First-principles data

Ce3AcTe2F8 (space group P3m1) was studied in r2SCAN+U, where its mass per unit volume equals 6.85 g/cc and its formation energy ΔE_cp relative to the most competing phases equals -3 meV/atom.